Pd₃Sn₇Sb₂ in P3m1, No. 156 by DFT (PBE) => total magnetic moment per atom 0.00 Bohr magnetons per atom
Rb₃YF₆ in P3̄1c, No. 163 by r2SCAN meta-GGA => total magnetic moment per atom 0.00 Bohr magnetons per atom
CaLaFeAs₄ in Fmm2, No. 42 by r2SCAN meta-GGA => total magnetic moment per atom 0.00 Bohr magnetons per atom
GaN₂Cl₃ in P6₃mc, No. 186 by r2SCAN+D4 => total magnetic moment per atom 0.00 Bohr magnetons per atom
LuAlCl₆ in Pnn2, No. 34 by r2SCAN+rVV10 => total magnetic moment per atom 0.00 Bohr magnetons per atom
Sm₇Ag₃₃In₈ in F4̄3m, No. 216 by r2SCAN meta-GGA (remark: 4f moments left out) => total magnetic moment per atom 0.00 Bohr magnetons per atom
AgIn₅Po₈ in P4̄2m, No. 111 by r2SCAN+rVV10 => total magnetic moment per atom 0.00 Bohr magnetons per atom
Sr3Co2O5Cl2 in I4/mmm by r2SCAN meta-GGA => total magnetic moment per atom 0.00 Bohr magnetons per atom
Y2V2O3Se2 in I4/mmm by r2SCAN meta-GGA => total magnetic moment per atom 0.00 Bohr magnetons per atom
Mn3AlO6 in Pna21 by r2SCAN meta-GGA => total magnetic moment per atom 1.20 Bohr magnetons per atom
TaNb₂C₃ in P6₃/mmc, No. 194 by r2SCAN meta-GGA => total magnetic moment per atom 0.00 Bohr magnetons per atom
NaAlSi in P4/nmm, No. 129 by r2SCAN meta-GGA => total magnetic moment per atom 0.00 Bohr magnetons per atom
Mg₂Mn₃Fe₇O₁₆ in Pm, No. 6 by r2SCAN+U => total magnetic moment per atom 0.39 Bohr magnetons per atom
BaCoMnOS₂ in P2₁/m, No. 11 by r2SCAN meta-GGA => total magnetic moment per atom 0.00 Bohr magnetons per atom
Cr₂MoO₆ in P2₁2₁2, No. 18 by r2SCAN+U => total magnetic moment per atom 0.67 Bohr magnetons per atom
CsScSiO₄ in F4̄3m, No. 216 by r2SCAN meta-GGA => total magnetic moment per atom 0.00 Bohr magnetons per atom
K3Mg4Se4Br3 in Cmc21 by r2SCANh => total magnetic moment per atom 0.00 Bohr magnetons per atom
RbY₂SbO₅ in Fmmm, No. 69 by r2SCAN meta-GGA => total magnetic moment per atom 0.00 Bohr magnetons per atom
LiCuMgS2 in P-3m1 by r2SCANh => total magnetic moment per atom 0.00 Bohr magnetons per atom
MgTi(BO₃)₂ in R3̄, No. 148 by r2SCAN meta-GGA => total magnetic moment per atom 0.00 Bohr magnetons per atom
Li₂HfI₆ in R3, No. 146 by r2SCAN+rVV10 => total magnetic moment per atom 0.00 Bohr magnetons per atom
K2W3Mo3Te6 in Pm by r2SCAN+rVV10 => total magnetic moment per atom 0.00 Bohr magnetons per atom
RbInBr₂ in Pnma, No. 62 by r2SCAN+rVV10 => total magnetic moment per atom 0.00 Bohr magnetons per atom
LiBa₂AlO₄ in I4̄, No. 82 by r2SCAN+U => total magnetic moment per atom 0.00 Bohr magnetons per atom